Simulation summary

baddeleyite-type HfO2, H in an interstitial position, at the defect's most favorable μ limit by r²SCAN with HSE06 band edges => energy of formation for net charge +1 with the electron chemical potential at the VBM -1.74 eV, energy of formation for net charge -1 with the electron chemical potential at the VBM 6.03 eV
ScVPt2Sn2(001) slab (#31), outermost layer half a plane of Pt, subsurface Pt, from the bulk band edges by r²SCAN => conduction band minimum below the vacuum level 4.0 eV
CoMoTeO6 (P21212), (013) surface, ending in half a plane of O over half a plane of Te, O (out of CoO2), half a plane of O, Mo, O, O, half a plane of O, CoO (out of CoO2), half a plane of Te, CoO2, half a plane of O and Mo, from the bulk band edges by HSE06 => conduction band minimum below the vacuum level 3.5 eV
InRhO3 (Pnma), (001) surface, ending in 2 O over O by r²SCAN => displacement of surface oxygen atoms away from the middle of the slab -0.19 Å